First-principles data

Calculations on Mg2CdHgTe3Se [P1] with r²SCAN yield a hole mass (harmonic mean over directions) of 0.331 m_e, a shear modulus (Hill average) of 14.38 GPa, a Young's modulus (Hill average) of 38.62 GPa, an energy of mixing from Mg2CdHgTe4 and Mg2CdHgSe4 in the I-4 structure of 6.424 meV/atom, a Poisson's ratio (Hill average) of 0.343 and a longitudinal speed of sound in a polycrystal of 3.394 km/s.
With GGA-PBEsol, we obtain for In2ZrTiF10 [Cm] (remark: doubtful) a hole mass (harmonic mean over directions) of 0.973 m_e.
Calculations on Ba2SrB2O6 [C2/m] with GGA-PBEsol (remark: doubtful) yield a hole mass (harmonic mean over directions) of 1.771 m_e.
With r²SCAN+D4, we obtain for CdSiAsP [I212121] a hole mass (harmonic mean over directions) of 0.237 m_e.